DFT results

Crystal & Space group & System & Theory & Result \\
\hline
InAl3P2Sb2 & R3m & - & HSE & lattice constant a 4.192 Å; lattice constant c 41.03 Å; density 3.999 g/cm³; mean distance to the nearest neighbour 2.483 Å; shortest distance between two atoms 2.359 Å \\
W2S3Se & Cm & nanosheet, number of layers: 1 & HSE06@PBE & calculated smallest direct gap 2.308 eV \\
YRh2B2C & I4/mmm & (100) surface plane, 9.4-Å-thick slab & HSE & density of states within about 0.2 eV of the Fermi level 0.199 states/eV per atom \\
americium(II) iodide & P21/c & (001) surface plane, 7.6-Å-thick slab & GGA-PBEsol & surface energy 0.24 J/m² \\
Cu2HgGeSe2Te2 & Fmm2 & (110) surface plane, 8.9-Å-thick slab & r²SCAN & ionization energy 4.90 eV \\
HfTiSSe3 & Pm & nanosheet, number of layers: 1 & HISS+SOC & calculated band gap 0.84 eV \\
potassium palladium sulfide (K2PdS2) & Cmc21 & (010) surface plane, 22.9-Å-thick slab & r²SCAN+SOC & electron affinity 2.77 eV \\
FrPbCO3F & P-6m2 & - & r²SCAN & volume 18.5 Å³ per atom \\